| Crystal | Case | Theory | Remark | ¹⁷O C_Q [MHz] |
|---|---|---|---|---|
| amorphous InGaZnO4 of low density (4.75 g/cm³) | O atom (bonded to 2 In and 1 Zn at 2.03 to 2.13 Å), defect-free, quenched sample 5 | r²SCAN with semicore states | such values missed their lab check; a learned potential made the glass | 3.98 |